First-principles data

Compound; Symmetry; System; Method; Remark; Isotropic ⁵¹V hyperfine coupling a [MHz]; Axial ⁵¹V hyperfine coupling b (A∥ = a + 2b) [MHz]
4H-silicon carbide; P6_3mc; substitutional As on the Si site paired with substitutional vanadium on the Si site, 4H polytype, charge 0, spin 1, on the hexagonal site of Si and the quasi-cubic site of Si, about Cs symmetry, nucleus: V with 4 C at 2.01 to 2.07 Å, part of the defect and with the most spin; DD-PBE0 on HSE06 geometries; "transition-metal guests' couplings missed their lab check; the orbital term is left out, and may be large"; -68.1; 14.9